crystal	case	functional	remark	C_Q(⁶⁷Zn) [MHz]	asymmetry η_Q of the quadrupole coupling tensor
low-density a-InGaZnO₄ model with ρ = 5.24 g·cm⁻³	Zn atom (with a share of the trapped electrons; neighbours O at 1.93, 1.97 and 2.09 Å; nearest metal Ga at 2.51 Å; 1.72 Å from the defect) at an O vacancy (charge 0; the missing O was bonded to 1 In, 1 Ga and 1 Zn; nearest metals Ga at 1.5 Å, Zn at 1.7 Å, In at 2.3 Å, Zn at 3.0 Å and Zn at 3.2 Å)	LAK on r2SCAN geometries	such values missed their lab check; a learned potential made the glass; the structure isn't a minimum in HSE06	-15.3	0.65